Computed values

Crystal; Space group; Functional; Result
monoclinic Th2CeBa3N6; C2/m; DFT-r2SCAN; "effective electron mass at 2° to the ab-plane normal 0.50 m_0; m_e* perpendicular to that axis 0.43 m_0"
trigonal Rh2CrO6; P-31m; DFT-r2SCAN; net magnetic moment μ 0.00 Bohr magnetons per atom
monoclinic InFeLa2O6; P21/c; r2SCAN+U; "m_h* (⊥ ab plane) 0.92 m_0; m_h* (∥ b) 1.5 m_0; effective hole mass parallel to a 1.6 m_0"
orthorhombic Pt5Y; Cmmm; DFT-r2SCAN; "number of 4d electrons per yttrium atom in filled states 2.2; occupied Y 4d band centre relative to E_F -3.51 eV; number of 5d electrons per platinum atom in filled states 9.0; occupied Pt 5d band centre relative to E_F -3.12 eV"
monoclinic ScK3Te3; C2/m; r2SCAN+rVV10; "main component V_zz of the EFG tensor at Sc 2.74 ×10²¹ V/m²; asymmetry parameter of the electric field gradient at Sc 0.19; magnitude of C_Q(Sc) 14.6 MHz; highest Sc NQR frequency 3.11 MHz"
Cd4OS3; Pmn21; DFT-r2SCAN; "elastic constant C11 92.7 GPa; elastic constant C12 60.6 GPa; elastic constant C13 54.3 GPa; elastic constant C22 93.3 GPa; elastic constant C23 54.5 GPa; elastic constant C33 100 GPa"
rhombohedral C3H9AlO9; R-3; r2SCAN+rVV10; energy separation ΔE to the next valence band 0.00 eV
orthorhombic K5OBrCl2; Immm; r2SCAN+rVV10; enthalpy of formation -1.84 eV atom⁻¹